α-cristobalite SiO2(101) with single silanols (one OH per surface Si) at 4.9 per nm², reaction O-H* + CrO2Cl2 → O-CrO2Cl* + HCl (first ligand exchange), 1.63 nm² simulation cell by r2SCAN+rVV10 (remark: this method missed its lab check on barriers) => forward reaction barrier from the adsorbed state 0.69 eV, ETS − E(separated reactants) 0.25 eV, Ea,rev (from adsorbed products) 0.50 eV, ΔE‡_overall, largest rise from any state to a subsequent one, desorption step included 0.69 eV
bare bixbyite Sc2O3(111), ligand transfer O* + SF4 → O-SF3* + F*, which hands F to a top Sc atom (originally bonded to 5 O), 1.67 nm² cell by RPBE//r2SCAN+rVV10 (remark: not checked against measurements; a barrierless path may exist; the ligand ends on another atom) => intrinsic barrier from the adsorbed state 0.03 eV, ETS − E_separated reactants 0.05 eV, barrier height for the reverse reaction 1.01 eV
Si(100)-(2×1), with one H on each dimer atom, reaction Si-H* + SiH2Me2 → Si-SiHMe2* + H2 (ligand exchange on a hydrogen-ended surface), 1.18 nm² cell by HSE06-D3(BJ)//r2SCAN+rVV10 (remark: not checked against measurements) => barrier height ΔE‡ referenced to the adsorbed reactant state 2.22 eV, barrier height measured from the separated reactants 1.82 eV, activation barrier for the reverse reaction, starting from the adsorbed products 2.25 eV, effective activation barrier E_eff (maximum height of any state above any preceding state, desorption included) 2.22 eV
bare GaP(110), etch step HCl(g) → Cl (on 1 Ga) + H (on 1 P) (HCl splitting its H-Cl bond, starting over Ga and P), 1.25 nm² cell by r2SCAN+rVV10 (remark: not checked against measurements; no saddle was found; the barrier from the intact adsorbed state is unknown) => forward activation energy, relative to the initial state (IS) 0.00 eV
amorphous Si2N2O with surface concentrations [NH2] = 1.7 nm⁻², [OH] = 3.4 nm⁻² and [NH] = 3.4 nm⁻², etch step (*NH)2(*O)Si(OH) + HF(g) → (*NH)2(*O)SiF + H2O(g) (HF replacing OH), at the silicon atom that originally has 1.62 and 1.66 Å Si-O bonds and 1.70 and 1.73 Å Si-N bonds, losing the 1.62 Å bond, 1.18 nm² per cell by HSE06-D3(BJ)//r2SCAN+rVV10 (remark: r2SCAN+rVV10 missed its lab check on barriers; its edge-sharing tetrahedra may be unusually reactive; one patch of a glass that a learned potential made; one site of one small amorphous model; the surface is metastable, as it has a lower form) => ΔE‡ relative to the adsorbed reactants 1.57 eV
NH2/NH-terminated β-Si3N4(0001) (6.0 and 6.0 nm⁻², respectively), etch step (*N)2SiF2 + HF(g) → (*N)SiF3 + *NH (HF breaking the Si-N back bond; once the site has reacted with 1 HF; the site also has a dative bond to *NH2), in-plane supercell area: 1.50 nm2 by rev-vdW-DF2//r2SCAN+rVV10 (remark: r2SCAN+rVV10 missed its lab check on barriers; a higher saddle may lie on the way) => intrinsic barrier from the adsorbed state 1.18 eV, ETS − E_separated reactants 0.33 eV, barrier height for the reverse reaction 1.19 eV
fluorinated monoclinic HfO2(-111), with 18.3 F per nm², ligand transfer F* + SiBr4 → Br* + SiFBr3, which hands Br to a top Hf atom (originally bonded to 5 F and 3 O), 1.31 nm² cell by RPBE//r2SCAN+rVV10 (remark: r2SCAN+rVV10 missed its lab check on barriers; a higher saddle may lie on the way; a lower path may exist; the starting site has a lower form; the surface is metastable, as it has a lower form) => intrinsic barrier from the adsorbed state 1.99 eV, ETS − E_separated reactants 2.36 eV, reverse activation barrier relative to the adsorbed products 0.50 eV
glassy AlOF, ligand transfer F* + Si(CH3)3(NMe2) → NMe2* + SiF(CH3)3, which hands NMe2 to a top Al atom (originally bonded to 4 F and 2 O), in-plane supercell area: 1.39 nm2 by rev-vdW-DF2//r2SCAN+rVV10 (remark: r2SCAN+rVV10 missed its lab check on barriers; a lower path may exist; one site of one small amorphous model; the starting site has a lower form) => intrinsic barrier from the adsorbed state 1.67 eV, ETS − E_separated reactants 1.08 eV, reverse activation barrier relative to the adsorbed products 2.42 eV, max_(i<j) (Ej − Ei) along the reaction path, including desorption 1.67 eV